Computed values

reaction Ru(cymene)(tmm)* → Ru(cyclo[C(CH(CH3)2)CHCHC(CH2)CHCH])(tmm)* + H* on Ru(0001) precovered with 7.5 NH per nm², 1.59 nm² cell, cymene: p-cymene, tmm: trimethylenemethane
functional: harmonic transition-state theory on r2SCAN+rVV10//rev-vdW-DF2
remark: the same calculation in rev-vdW-DF2 missed its lab check on clean surfaces' barriers; the layer has a lower arrangement that the search missed; any barrier to entering the layer is left out; may be too fast, as any rise to the separated fragments isn't counted
base-10 logarithm of the reaction probability per incident gas molecule at 300 °C, if not blocked by the layer: 0.0